| Compound | Functional | Remark | Rate per path of hopping in the second easiest direction (25 °C) [s⁻¹] | Rate per path of hopping in the second easiest direction (100 °C) [s⁻¹] | Rate per path of hopping in the second easiest direction (250 °C) [s⁻¹] | Rate per path of hopping in the second easiest direction (400 °C) [s⁻¹] |
|---|---|---|---|---|---|---|
| Ge monomer on Cu(110) | transition-state theory on r2SCAN+rVV10 | this method missed its lab check on barriers | 3e-12 | 2e-07 | 0.061 | 67 |